First-principles data

Within r2SCAN+rVV10, the Wulff shape of β (C2/m) Ga2O3 (bare, built from the faces (-201), (001), (010), (100)) (remark: not checked against measurements) is found to have an A_(100)/A<sub>tot</sub> of 43 %, an A_(001)/A<sub>tot</sub> of 9 %, an A_(-201)/A<sub>tot</sub> of 24 % and an A_(010)/A<sub>tot</sub> of 24 %.